Simulation summary

DFT-r2SCAN gives C1 S2 Sc4 Se1 (No. 65) an incompressibility of 111 GPa.
DFT-PBEsol gives ordered Hf0.5Zr1.5Pd (No. 99) an incompressibility of 139 GPa.
DFT-PBEsol predicts that ScHfP2 (I41/amd) has an incompressibility of 130 GPa.
DFT-PBEsol gives MgZn3La4Sn4 (C2/m) (remark: doubtful: it relaxed to a cell whose proportions differ from the given one's by over 8%) an incompressibility of 59 GPa.
DFT-PBEsol gives Hf2 Pd6 Ti1 Zr3 (No. 65) an incompressibility of 151 GPa.
DFT-r2SCAN gives LiMgLa2Rh2Si4 (C222) an incompressibility of 105 GPa.
PET-OMat-S (machine-learned potential) gives MgAgZn2 (I-4m2) an incompressibility of 64 GPa.
SevenNet-0 (machine-learned potential) gives CaPtO3 (P6322) an incompressibility of 90 GPa.
PET-OMat-S (machine-learned potential) gives In1 Ru1 Zr1 (No. 63) an incompressibility of 104 GPa.
MACE-MPA-0 (machine-learned potential) gives Cd1 Mg2 Zr2 (No. 139) an incompressibility of 62 GPa.
DFT-HSE06 gives Nb1 Zn3 Zr4 (No. 123) an incompressibility of 109 GPa.
DFT-r2SCAN predicts that Ag6 Al1 Au2 (No. 71) has an incompressibility of 117 GPa.
DFT-r2SCAN gives K1 S1 Sc1 Se1 (No. 12) an incompressibility of 49 GPa.
DFT-PBEsol gives Li1 Se2 V1 (No. 160) an incompressibility of 70 GPa.
PET-OMat-S (machine-learned potential) predicts that Ag1 Cr4 Se4 Te4 Zn1 (No. 44) has an incompressibility of 58 GPa.
PET-OMat-S (machine-learned potential) gives ordered Cd0.8Hg0.2S0.8Te0.2 (No. 44) an incompressibility of 48 GPa.
MACE-MPA-0 (machine-learned potential) predicts that C3 Hf5 O2 Zr1 (No. 1) has an incompressibility of 202 GPa.
DFT-PBEsol predicts that ZrTiV2Mo4N8 (C2/m) has an incompressibility of 340 GPa.
MACE-MPA-0+D3(BJ) (machine-learned potential) predicts that ordered IrSbTe0.25S0.75 (No. 146) has an incompressibility of 161 GPa.
DFT-PBEsol predicts that C3 N3 P2 Ti8 (No. 164) has an incompressibility of 240 GPa.
PET-MAD-S 1.6+D3(BJ) (machine-learned potential) gives Ga4Te2SeS (Pm) an incompressibility of 29 GPa.
MACE-MPA-0 (machine-learned potential) predicts that Al4 Ir2 Mn1 (No. 166) has an incompressibility of 158 GPa.
DFT-PBEsol predicts that Co5 Pd1 (No. 164) has an incompressibility of 230 GPa.
DFT-PBEsol predicts that RuIrO4 (I41md) has an incompressibility of 293 GPa.
PET-MAD-S 1.6 (machine-learned potential) gives Ge2 Hf1 Rh3 (No. 194) an incompressibility of 181 GPa.
vdW-DF2 gives Ca2 O6 Pb1 Zr1 (No. 146) an incompressibility of 110 GPa.
PET-MAD-S 1.6 (machine-learned potential) gives Ag1 Au3 Ba3 In2 (No. 8) an incompressibility of 42 GPa.
PET-OMat-S (machine-learned potential) predicts that ordered BeZn0.5Hg0.5S2 (No. 6) has an incompressibility of 72 GPa.
DFT-PBEsol predicts that Cu3 Sb1 Sn1 (No. 11) has an incompressibility of 101 GPa.
PET-MAD-S 1.6+D3(BJ) (machine-learned potential) predicts that MgAg2SiTeS3 (Cm) has an incompressibility of 56 GPa.
HISS gives O4 Sn1 V1 (No. 65) an incompressibility of 266 GPa.
PET-OMAD-S (machine-learned potential) gives ordered BaIn2.5Al1.5 (No. 115) an incompressibility of 43 GPa.